Calculated properties

According to rev-vdW-DF2, orthorhombic rhodium monosilicide (remark: not checked against measurements) has a Gibbs free energy of formation at 200 °C (harmonic approximation) of -0.780 eV per atom, a Gibbs free energy of formation at 300 °C (harmonic approximation) of -0.780 eV per atom and a Gibbs free energy of formation at 400 °C (harmonic approximation) of -0.780 eV per atom.
At the PBEsol level, carbon at the coincidence-lattice interface between the (111) face of Rh and the (001) face of TiN (1.00 nm² of interface per solute atom, surface cell ratio 16:11, relative rotation 4.3°, residual TiN strain 2.4% / -0.8%) (remark: the same calculation in r2SCAN missed its lab check; an idealized interface, with no sites tried inside the TiN) shows a solute-induced change in the work of separation per solute atom in the Rice-Wang model, solute on the Rh side after fracture (negative = embrittling) of 0.00 eV.
At the r2SCAN level, an O atom (bonded to 2 In and 2 Ga; 2.84 Å from the defect) at an O vacancy holding one H (charge +1; as H on metal; the missing O was bonded to 2 In and 2 Ga; nearest metals Ga at 1.8 Å, Ga at 2.0 Å, In at 2.3 Å, In at 2.4 Å and Ga at 3.4 Å) in amorphous phase of In-Ga-Zn-O with 4:1:1 cation stoichiometry (remark: not checked against measurements; a learned potential made the glass; without the cell's charged background, about 0.2 eV higher per unit of positive charge; with the core hole its sign may differ) shows an initial-state O 1s core-level shift (CLS) from the mean O binding energy in the defect-free film of 0.78 eV and an O 1s binding energy shift without final-state effects, relative to the same atom in the absence of the defect of 0.08 eV.
According to LAK on r2SCAN geometries, an O atom (bonded to 1 In and 2 Ga; 2.66 Å from the defect) at an O vacancy holding one H (charge -1; as H on metal; the missing O was bonded to 2 Ga and 1 Zn; nearest metals Ga at 2.0 Å, Ga at 2.2 Å, In at 2.6 Å, Zn at 2.6 Å and Ga at 3.3 Å) in low-density a-InGaZnO4 (ρ = 5.24 g/cm³) (remark: such values missed their lab check; a learned potential made the glass; it may ionize in a larger cell; metals trap two of the electrons, and in HSE06 such forms are almost never as stable as charge +1) has a NQCC C_Q for ¹⁷O of 4.84 MHz.
At the HSE06 level, a pair made of a Sn substitutional and a N interstitial in elemental silicon (charge 0, spin 1/2, about Cs symmetry, nucleus: Sn with 4 Si at 2.55 to 2.64 Å, part of the defect, 3.22 Å from the atom with the most spin) (remark: sensitive to the k-mesh; the isotropic part lacks core polarization) shows a principal ¹¹⁹Sn hyperfine coupling constant of smallest magnitude of -561 MHz, a ¹¹⁹Sn hyperfine A-tensor eigenvalue with the second-largest absolute value of -625 MHz and a principal ¹¹⁹Sn hyperfine coupling constant of largest magnitude of -670 MHz.
At the r2SCAN+rVV10 level, the reaction Si-N + H2 → Si-H + H-N of one molecule with one Si-N bond in amorphous Si2N2O (at one 1.77 Å bond picked for a low transition state, with the attacked Si bonded to 4 N, and the leaving N to 3 Si at angles of 120° and 132° to the bond, before the molecule comes) (remark: a learned potential made the glass) shows a Bader atomic charge Q of the attacked silicon centre of 3.06 e and a net atomic charge of the leaving N from Bader analysis of -2.30 e.
At the r2SCAN ΔSCF on r2SCAN+rVV10 geometries level, a Si atom (in C4H12N2Si; bonded to H and 2 N, and to O of the surface) of the adsorbed product of the step O-SiH(NMe2)2* + H → O-SiH(NMe2)(NMeCH2)* + H2 (earlier: SiH(NMe2)3 binds at O-H and loses NMe2 as HNMe2) on hydroxylated α-cristobalite SiO2(101) (single silanols, 4.9 OH/nm²) (surface coverage 0.61 nm⁻²) (remark: its lab check passed, but had no case like this; the product may have lower forms) shows a Si 2p3/2 binding energy (referenced to the vacuum level of the adsorbate-free surface, calibrated to one measured line) of 107.17 eV, an EB(Si 2p3/2) − EB(substrate Si 2p3/2) of -1.48 eV, a Si 2p3/2 CLS in the initial-state approximation, relative to the substrate peak of -1.19 eV and a relaxation contribution to the Si 2p3/2 chemical shift with respect to the substrate peak of -0.29 eV.
At the r2SCAN level, polar orthorhombic (Pca21) Hf0.5Zr0.5O2 with Y on 6.25% of the cation sites, Sc on 6.25% of the cation sites and compensating vacancies on 3.12% of the O sites (stress-free, one quasi-random Hf14Zr14Y2Sc2O62 cell, uniform polarization reversal through the tetragonal structure) (remark: not checked against measurements; the polar phase is strongly distorted; probably an upper bound) shows a ferroelectric switching barrier of 24.6 meV per formula unit.
According to rev-vdW-DF2//r2SCAN+rVV10, the reaction Al* + 3 F* + 2 HI(g) → Al vacancy + AlFI2(g) + 2 HF(g) at a top Al atom (originally bonded to 5 F) on α-AlF3(01-12) at the pentacoordinated surface site (cell area 1.92 nm²) (remark: r2SCAN+rVV10 missed its lab check on which materials etch) has an overall reaction energy per atom removed of 5.45 eV.
According to r2SCAN, LaIr2B2C in No. 139 (r2SCAN-relaxed structure) has a ρ₀λ product along a (constant mean free path approximation) of 11.2 ×10⁻¹⁶ Ω m², a product of bulk resistivity and electron mean free path for current along c, with constant mean free path of 17.7 ×10⁻¹⁶ Ω m² and a product of bulk resistivity and electron mean free path ρ0λ (constant λ, conductivity averaged over directions) of 12.8 ×10⁻¹⁶ Ω m².
At the r2SCAN+SOC + Boltzmann transport with a constant mean free path level, LaIr2 in No. 227 (r2SCAN-relaxed structure) (remark: the same calculation in r2SCAN missed its lab check) shows an apparent carrier concentration from the magnitude of the mean Hall coefficient at 295 K of 2.00 ×10²² cm⁻³ and a Hall mobility μH at 295 K per nanometer of mean free path of 1.10 cm² V⁻¹ s⁻¹.
At the r2SCAN+rVV10 level, a 5-layer stack of BN in Ab Ca Ab Ba Ac stacking (sites lettered from the bottom, anions in capitals) (remark: not checked against measurements) shows an interlayer adhesion energy per interface of 21.49 meV Å⁻², a potential step (top vacuum minus bottom vacuum) of 125.2 mV and a perpendicular 2D polarization P⊥ (positive from bottom to top) of 1.109 pC/m.